Within r2SCAN, the (001) surface of CoPt2 (I41/amd) (5.7 Å film) is found to have a work function Φ of 5.1 eV.
Within PBEsol, the (110) surface of YZrN2 (P4/mmm) (9.4 Å film) (remark: doubtful) is found to have a work function Φ of 2.0 eV.
BaRh$_2$In(10$\bar{1}$0) (P6$_3$/mmc) (thickness t = 12.0 Å) was studied in HISS (remark: doubtful), where its work function Φ equals 2.8 eV.
A thin (100)-oriented layer of ScPd$_7$Ge$_2$ (approximately 8 Å thick, indexed in the ordered unit cell, with Cu on the outermost Pd sites) was studied in HSE06 (remark: doubtful: the cells may differ in a second way, such as a distortion that only some of them made, so their differences needn't come from the stated change), where its work function Φ equals 4.3 eV.
MgTi$_2$Mo(1 1 0) (P4/mmm) (thickness t = 9.1 Å) was studied in PBEsol, where its work function Φ equals 4.3 eV.
Within rev-vdW-DF2, BaCaPb(1 0 1) (P4/nmm) (thickness t = 17.8 Å) is found to have a work function Φ of 3.7 eV.
Within PBEsol, Mg$_3$NiIn$_3$Ge$_2$(10$\bar{1}$0) (P$\bar{6}$2m) (thickness t = 18.8 Å) is found to have a work function Φ of 4.0 eV.
Within PBEsol, the (11-20) surface of RbMoTeO6 (P312) (5.3 Å film) (remark: doubtful: the cell's symmetry or starting geometry may have kept it from a lower structure) is found to have a work function Φ of 5.3 eV.
Within PBEsol, the (100) surface of Pu2Pt2In (P4/mbm) (3.8 Å film) (remark: not the ground state) is found to have a work function Φ of 2.9 eV.
A thin (110)-oriented layer of Ru$_4$CuAl$_5$ (approx. thickness: 9 Å, orientation: {310} (parent cubic basis), substitution: Pt for outermost Ru) was studied in HSE12s, where its work function Φ equals 4.4 eV.
Ti$_3$Mo$_3$Ge$_2$Si(10$\bar{1}$0) (P$\bar{6}$2m) (thickness t = 12.0 Å) was studied in r2SCAN, where its work function Φ equals 4.2 eV.
Within r2SCAN+rVV10, a sheet of IrNi3Se8 (P-3m1) (2 layers) is found to have a work function Φ of 5.5 eV.